Crystal  System  Method  Remark  Result
Si(001)-2×1 with adsorbed H on all spectator sites  band of the bend of GeH bonded to Ge and two Si (2 modes per cell) at the reacting site after the step SiH4(g) → SiH3* + H* (at the two atoms of one dimer (bare Ge and bare Ge)), 2.4 nm² surface cell  rev-vdW-DF2  the product may have lower forms  intensity-weighted mean harmonic frequency 540 cm^-1
(101) surface of α-cristobalite SiO2 with 4.9 Q³ silanols/nm²  band of the O-C stretch of CH3 bonded to O (mixed with the skeletal bend at Hf bonded to five O; the 3rd highest in wavenumber of 3 such; one mode per cell) at the reacting site after the step O-H* + Hf(OMe)4 → O-Hf(OMe)3* + MeOH, 1.6 nm² surface cell  GGA-PBEsol  such values missed their lab check in r2SCAN+rVV10; the product may have lower forms  harmonic frequency 1066 cm^-1